Calculated properties

Q: What does DFT-LDA give for an ultrathin sheet of 1T-PtSe₂ (space group P3̄m1, trigonal) (1 monolayer)?
A: The ionization energy is 5.89 eV.